MnGe in P6_3/mmc, double counting: fixed, kelvin: 600 by PBEsol+DMFT at 600 K with a fixed double counting => share of the density of states projected onto magnetic ions at the poorer gap edge in dynamical mean-field theory (0 if there is no gap or a wide band sets it) 0.0 %
Li2SrSiO4 in I-42m by PBE => E_form -2.66 eV atom⁻¹
Ta2N in P-3m1 by r²SCAN => net magnetic moment μ 0.00 μB per atom
Pt, ISPIN = 1 by r²SCAN => E_form 0.00 eV atom⁻¹